Calculated properties

## AlH(CH3) adsorbed on Al-terminated RuAl(100) precovered with 1.9 chd per nm², 1.61 nm² cell, chd: 1,3-cyclohexadiene
rev-vdW-DF2 results
remark: this method missed its lab check on clean surfaces; the clean surface's cell may differ in width
shift in adsorption energy vs. the clean surface (positive if weaker): -0.12 eV

## exchange reaction ScBr3(g) + SiH(CH3)3(g) → ScHBr2(g) + SiBr(CH3)3(g)
collision-limit rate theory on PBE0-D3(BJ)//ωB97X-D3(BJ) results
remark: not checked against measurements; no saddle was found, and the real rate may be far lower
log10 of the upper-bound bimolecular rate constant in cm³/(molecule·s) at 100 °C (high-pressure limit): -24.4
log10 of the upper-bound bimolecular rate constant in cm³/(molecule·s) at 200 °C (high-pressure limit): -21.0
log10 of the upper-bound bimolecular rate constant in cm³/(molecule·s) at 300 °C (high-pressure limit): -18.7
log10 of the upper-bound bimolecular rate constant in cm³/(molecule·s) at 400 °C (high-pressure limit): -17.1

## theta-Al2O3 (C2/m), F on O's site next to Mg on Al's site, charge +1, spin 1/2, on the O site with 3 Al at a mean 1.83 Å and the Al site with 6 O at a mean 1.93 Å, about C1 symmetry, nucleus: Al with 4 O at 1.73 to 1.83 Å, 1.83 Å from the atom with the most spin
DFT-HSE06 results
remark: HSE06, which gave the structure, may spread the hole too far
²⁷Al nuclear quadrupole coupling constant (NQCC): 10.5 MHz
quadrupole asymmetry parameter: 0.35
Voronoi atomic spin population ρ: -0.004 electrons
PAW-sphere s spin population of the atom: -0.003 electrons
net p-electron spin within the atom's projector augmented-wave sphere: -0.004 electrons
Nd↑ − Nd↓ in the atom's PAW sphere: 0.001 electrons

## GaN(10-10) with NH2 singly capping each uppermost Ga and H singly capping each uppermost N, at an adsorbed HCl loading of 2.0 per nm², 0.99 nm² surface cell
HSE06//r2SCAN+rVV10 results
energy of the highest occupied electronic state in the slab's upper half, with the vacuum level at zero: -6.75 eV
E_CBM − E_vac for the slab's top half: -3.15 eV

## rupture of the silicon–silicon bond in a SiH2F-SiH3 cluster representing silicon by HF together with H3O⁺ in aqueous medium, 1 mol dm⁻³ preassociated etchant, 3 further water molecules treated explicitly, direct adduct-free route, not the lowest-lying one located
PBE0-D3(BJ)/SMD//B3LYP-D4 results
remark: this method missed its lab check
Gibbs energy of activation at 25 °C taken as the largest increase from the reactants or any preceding minimum: 122.3 kJ/mol

## a-SiOC with 9% C and no H, with a single Ir interstitial, net charge +3, mean of per-cell minimum-energy sites
DFT-r2SCAN results
remark: the glass is a bond-switching model
Bader charge of Ir: -0.16 e
total spin moment of the cell: 0.0 μ_B

## w-aluminum nitride, Si_Al-Li_Al associate, charge -1, atom: Li with 4 N at 2.00 to 2.10 Å, part of the defect
r2SCAN ΔSCF results
remark: such values missed their lab check, which had only other elements
ΔEB(Li 1s) relative to Li_Al (q = -2): 0.63 eV
Li 1s initial-state CLS vs. Li_Al (q = -2): 0.61 eV
final-state component of the Li 1s CLS (vs. Li_Al with q = -2): 0.02 eV

## amorphous Ga2O3, O atom (bonded to 4 Ga at 1.87 to 2.25 Å), defect-free, quenched sample 5
r2SCAN with semicore states results
remark: such values missed their lab check; a learned potential made the glass
¹⁷O quadrupole coupling C_Q (eQV_zz/h): 4.26 MHz

## clean (110) facet of NiAl, ordered monolayer of the sulfonic acid C18H38O3S (R-SO3H → RSO3* + ½ H2, R = octadecyl), coverage 4.33 molecules nm⁻², 1 per surface cell
BEEF-vdW on rev-vdW-DF2 geometries results
remark: not checked against measurements
ΔE_rxn per molecule (vs uncoated surface + gas, negative if favourable): -2.92 eV
bare-substrate work function: 4.93 eV

## amorphous Ga-Zn oxide (Ga:Zn = 1:2), Zn atom (neighbours O at 1.89, 1.90 and 1.99 Å; nearest metal Ga at 3.02 Å; 4.55 Å from the defect) at an O vacancy with one H 2.1 Å away (charge 0; as H on metal; the missing O was bonded to 1 Ga and 3 Zn; the metals nearest to the vacant site are Ga at 1.7 Å, Zn at 2.1 Å, Zn at 2.4 Å, Zn at 2.4 Å and Zn at 3.3 Å)
HSE06 on r2SCAN geometries results
remark: a learned potential made the glass; it may ionize in a larger cell; this form is never the stable one in HSE06
integrated s spin density within the atom's PAW sphere: 0.006 electrons
α minus β p-electron population in the atom's PAW sphere: 0.002 electrons
d component of the site-projected spin magnetisation (PAW sphere): 0.000 electrons

## the reaction HfH(NH2)F* → HfHF* + NH2* on Hf/N-terminated HfN(100)
RPBE//rev-vdW-DF2 results
forward activation barrier from the adsorbed reactant: 1.18 eV

## gaseous Mo(CO)5, name: pentacarbonylmolybdenum
binary-encounter-Bethe (BEB) theory on G0W0 levels//ωB97X-D3(BJ) results
remark: not checked against measurements
σ_ion (total, electron impact, 70 eV): 20.8 Å²
σ_ion (total, electron impact, 100 eV): 20.9 Å²
σ_ion (total, electron impact, 200 eV): 17.5 Å²
σ_ion (total, electron impact, 500 eV): 10.8 Å²
σ_ion (total, electron impact, 1000 eV): 6.66 Å²

## free-standing rutile (P42/mnm) TiO2(110) slab with 6 cation layers, 2×1 lateral cell (38 Å²), no adsorbates, 1 substitutional Hf at Ti sites, dopants in the film centre
r2SCAN+rVV10 results
remark: not checked against measurements; the k-mesh can miss a band edge
ionisation potential referenced to the higher of the two faces' vacuum levels: 7.72 eV
IE (lower-E_vac face): 7.50 eV
χ (face with higher E_vac): 5.47 eV
electron affinity of the surface with the lower vacuum level: 5.25 eV
calculated band-gap energy (counting any surface states): 2.25 eV

## alpha-quartz silicon dioxide, Sn_Si-S_O associate, charge -1, spin 1/2, about C1 symmetry, nucleus: O with 1 Si at 1.58 Å and 1 Sn at 1.98 Å, 1.98 Å from the atom with the most spin
DD-PBE0 on HSE06 geometries results
Fermi contact hyperfine coupling a_iso of ¹⁷O: -35.9 MHz
¹⁷O dipolar hyperfine coupling T (A∥ = a_iso + 2T): -5.46 MHz
e²qQ/h for ¹⁷O: -4.54 MHz
Voronoi atomic spin population ρ: 0.032 electrons

## cubic Sc2O3 (Ia-3), Zr on Sc's site next to interstitial H, in its lowest form at each charge
DD-r2SCAN results
remark: not checked against measurements
Ω_rel at q = 0: 4.0 Å³
lower bound over defect orientations of the formation energy change per unit tensile biaxial strain in the (001) plane, defect charge 0: -60 meV/%
biaxial strain coefficient of the defect formation energy ((001) plane, tensile positive), highest value over all orientations, charge state 0: -47 meV/%
strain sensitivity of the defect formation energy under [110] uniaxial tensile stress, signed minimum over orientations (q = 0): -41 meV/%
highest slope of formation energy vs. tensile strain among defect orientations, uniaxial stress along [110], charge 0: -6 meV/%

## Ge(110) surface with each topmost Ge atom bonded to one H atom, etch step (*Ge)(*GeH)2Ge• + Cl2(g) → (*Ge)(*GeH)2GeCl + Cl(g) (the dangling bond taking Cl from Cl2), 1.36 nm² surface cell
HSE06-D3(BJ)//r2SCAN+rVV10 with a ωB97M-V cluster correction results
remark: r2SCAN+rVV10 missed its lab check on barriers; no saddle was found; other bonds change too; semilocal DFT tends to lower or remove radicals' barriers; the barrier from the intact adsorbed state is unknown
overall Ea (max. rise from any state to a later one, incl. desorption): 1.47 eV

## HfZrO4 (HZO) (Pc, #7), Sc_Hf-Sc_Hf associate, polar orthorhombic phase, Hf and Zr in alternate (001) planes, charge -1, spin 1/2, about C1 symmetry, nucleus: Zr with 7 O at 2.04 to 2.25 Å, 2.25 Å from the atom with the most spin
r2SCAN on HSE06 geometries results
remark: this charge is never the stable one
quadrupolar coupling constant of ⁹¹Zr: -30.2 MHz
Voronoi atomic spin population ρ: -0.011 electrons

## gaseous Cr(PF3)3, name: tris(trifluorophosphine)chromium
binary-encounter-Bethe (BEB) theory on G0W0 levels//ωB97X-D3(BJ) results
remark: not checked against measurements; a ground state's spin is unsure
Maxwellian electron-impact ionization rate coefficient at Te = 2 eV: 7.8e-16 m³/s
Maxwellian electron-impact ionization rate coefficient at Te = 3 eV: 4.3e-15 m³/s
Maxwellian electron-impact ionization rate coefficient at Te = 5 eV: 2.3e-14 m³/s
Maxwellian electron-impact ionization rate coefficient at Te = 10 eV: 1.2e-13 m³/s

## SiH3N(CH3)2 adsorbed on Co/Si-terminated CoSi(100) precovered with 1.9 (EtCp) per nm², surface cell area 1.56 nm²
RPBE//rev-vdW-DF2 results
remark: the same calculation in rev-vdW-DF2 missed its lab check on clean surfaces; an adsorbed state may be short-lived; it may split as it lands
E_ads (negative if bound): -0.04 eV

## CaF2 (111), reaction Ca* + F* + Zn(C2H5)2(g) → Ca(C2H5)* + ZnF(C2H5)(g) at a top Ca atom (originally bonded to 7 F), 1.52 nm² surface cell
ωB97M-V//r2SCAN+rVV10 results
remark: not checked against measurements
energy change on ligand uptake: 2.03 eV

## amorphous In-Ga oxide (In:Ga = 1:2), O atom (neighbours Ga at 1.81 Å (which has 4 O), Ga at 1.95 Å (5 O), In at 2.22 Å (6 O); 2.66 Å from the defect) at an O vacancy (charge 0; the missing O was bonded to 1 In and 3 Ga; nearest metals Ga at 1.6 Å, Ga at 1.7 Å, Ga at 2.3 Å, In at 2.7 Å and Ga at 3.2 Å), 1 eV broadening, energy scale calibrated to ZnO's measured peak
LAK with a full core hole on r2SCAN geometries results
remark: not checked against measurements; a learned potential made the glass
O K-edge absorption intensity at the top of peak 1 of 4 (as a cross section): 0.84 Mb
O K-edge absorption cross section at the 2nd of 4 peaks: 0.83 Mb
absolute height of the 3rd of 4 oxygen K-edge absorption peaks: 0.64 Mb
O K-edge XAS peak cross-section (peak 4 of 4): 0.40 Mb

## (Mg, Zr)-codoped w-AlN with Mg on 8.33% and Zr on 8.33% of cation sites, (0001)-oriented film at 0% epitaxial strain, biaxial, one Al40Mg4Zr4N48 special quasirandom structure, uniform switching through the hexagonal layered (h-BN-type) phase
DFT-r2SCAN results
remark: not checked against measurements
activation barrier for ferroelectric switching: 328.9 meV per formula unit
reaction energy of polarization switching, E_final − E_initial, without dopant rearrangement: 3.5 meV per formula unit
half the switched polarization along c: 123.7 μC cm⁻²

## HfO2 (polar orthorhombic, No. 29) doped with Si and Ti on 6.25% and 6.25% of the cation sites respectively, unstressed, one Hf28Si2Ti2O64 special quasi-random structure, single-domain, long axis labelled 1, positive 3 along the polarization relative to the fluorite parent phase
r2SCAN+rVV10 results
remark: not checked against measurements; the polar phase is strongly distorted; uncertain, as one strain is very soft
piezoelectric strain constant d33: -8.4 pm/V
piezoelectric strain constant d31: -15.7 pm/V
piezoelectric strain constant d32: 4.6 pm/V
piezoelectric strain constant d15: -13.0 pm/V
piezoelectric strain constant d24: 9.3 pm/V

## gaseous Co(NH2)(cod), name: amido(1,5-cyclooctadiene)cobalt
ωB97M-V//ωB97X-D3(BJ) results
remark: spin-contaminated
contribution of cobalt 3d atomic orbitals to the molecular orbital holding the excess electron in the relaxed anion: 92 %
contribution of cobalt 4s atomic orbitals to the molecular orbital holding the excess electron in the relaxed anion: 4 %
rms radius of the added electron's orbital at the anion equilibrium geometry: 0.9 angstrom

## clean Si(111)(2×2) with adatoms, band of the Si-B stretch of BH3 bonded to Si (one mode per cell) at the reacting site after the step B2H6(g) → BH3* + BH3(g) (at an adatom and the nearest rest atom (bare Si and bare Si)), cell area 1.5 nm²
rev-vdW-DF2 results
remark: not checked against measurements; the product may have lower forms
surface-normal component of the infrared intensity per cell: 2.3 km/mol

## H3PO4-promoted aqueous-phase hydrolysis of the Ge-Si linkage in the GeH(SiH3)(OH)-SiH3 cluster representing SiGe, direct mechanism with no adduct intermediate, 3 additional explicit waters, etchant concentration 1 mol/L
PBE0-D3(BJ)/SMD//B3LYP-D4 results
remark: this method missed its lab check; the change with temperature is unreliable; ωB97M-V's barriers for Ge and SiGe are far above those from measured etch rates
log10 of the per-bond transition state theory rate in s⁻¹ at 80 °C in 1 M etchant: -12.7
log10 of the per-bond transition state theory rate in s⁻¹ at 160 °C in 1 M etchant: -9.8

## gas-phase dissociative electron attachment e⁻ + Co(CO)2(NO)(py) → Co(CO)2(py)⁻ + NO, py: pyridine
PBE0-D3(BJ)//ωB97X-D3(BJ) results
remark: not checked against measurements; a ground state's spin is unsure
0 K thermochemical limit for the reaction: 1.16 eV

## rutile titania (P42/mnm, #136), Re_Ti defect, spin-polarized, total moment 1 μB at charge state +2 and 2 μB at charge state +1, not the lowest-energy structure but a metastable one at charge state +1
DD-r2SCAN results
remark: depends on the cell's size; from an extrapolated curve; such barriers missed their lab check, and real ones can be far lower
classical electron capture barrier at charge +2 from the configuration coordinate diagram: 0.08 eV

## homogeneous gas-phase protolytic reaction between Nb(OH)2Cl3 and H2O producing Nb(OH)3Cl2 and HCl
transition-state theory with Eckart tunneling on ωB97M-V//ωB97X-D3(BJ) results
remark: this method missed its lab check on rates
log₁₀[k∞(100 °C)/(cm³ molec⁻¹ s⁻¹)]: -14.2
log₁₀[k∞(200 °C)/(cm³ molec⁻¹ s⁻¹)]: -14.0
log₁₀[k∞(300 °C)/(cm³ molec⁻¹ s⁻¹)]: -13.8
log₁₀[k∞(400 °C)/(cm³ molec⁻¹ s⁻¹)]: -13.6

## Al(Me-amd)(CH3)2* on Ni(111), Me-amd: N,N'-dimethylacetamidinate
detailed balance with unit sticking on r2SCAN+rVV10//rev-vdW-DF2 results
remark: the same calculation in rev-vdW-DF2 missed its lab check on binding energies
log₁₀ of the desorption rate coefficient in s⁻¹ at 200 °C: -1.2
log₁₀ of the desorption rate coefficient in s⁻¹ at 300 °C: 2.6

## dissociation of adsorbed SiCl3N(CH3)2 into adsorbed N(CH3)2 and SiCl3 on Ni/Si-terminated NiSi(010) (lattice parameters b < a < c)
RPBE//rev-vdW-DF2 results
remark: not checked against measurements
energy change of the surface reaction, each species adsorbed on its own: -0.63 eV

## cubic Ga7AlAs8 (F-43m, #216), Ba_Al defect, ordered alloy
DFT-r2SCAN results
Q_Bader(Ba), q = +1: 1.27 e
Q_Bader(Ba), q = -1: 1.27 e